{"formula": "Hg2SnSiP4", "sg": "No. 82", "xc": "r2SCAN + spin-orbit coupling", "remark": "The undoped crystal's own electrons and holes change the coefficient by 10 μV/K or more up to 10¹⁸ per cm³ at 900 K, and the second set's often at heavier doping and lower temperature too. Those values hang on the gap, and on giving electrons and holes the same relaxation time. r2SCAN usually makes a gap too narrow. HSE06 gives these bands a gap of 1.17 eV", "ni at 600 K [per cm³]": 7.1e+15, "ni at 900 K [per cm³]": 2.1e+17}
{"formula": "CaBi3O6", "sg": "No. 148", "xc": "HSE06 + spin-orbit coupling", "ni at room temperature [per cm³]": 2e+21, "ni at 600 K [per cm³]": 2e+21, "ni at 900 K [per cm³]": 2e+21}
{"formula": "Ag3AsSe4", "sg": "No. 121", "xc": "HSE06 + spin-orbit coupling", "ni at room temperature [per cm³]": 8e+13, "ni at 600 K [per cm³]": 6.8e+16, "ni at 900 K [per cm³]": 1.1e+18}
{"formula": "AgIn5Te8", "sg": "No. 111", "xc": "HSE06 + spin-orbit coupling", "ni at 600 K [per cm³]": 2.1e+15, "ni at 900 K [per cm³]": 1.2e+17}